Computed values

We ran SOGGA on Cu substituting for Ni in V2NiSi2 in C2/m (1 in 6) and found that its density of states within about 0.4 eV of the Fermi level is 0.672 states/eV per atom.